Simulation summary

## ScZr₂Pd₉ in P4/mmm
r2SCAN results
states at the Fermi level per eV per atom of its element (Sc 3d): 0.13
states at the Fermi level per eV per atom of its element (Zr 4d): 0.19
states at the Fermi level per eV per atom of its element (Pd 4d): 0.022

## La₂Mg₆Ag₃ in P6̄2m
r2SCAN results
energy of formation: -0.12 eV per atom

## Ge₂As₂Te₅ in P3̄m1
r2SCAN+rVV10 results
quadrupole coupling size (As): 2.27 MHz
highest NQR line (As): 1.13 MHz

## CsNpO₄ in P4/mmm
r2SCAN shifted to the HSE06 gap results
refractive index at 589 nm (across c): 2.37
refractive index at 589 nm (along c): 2.05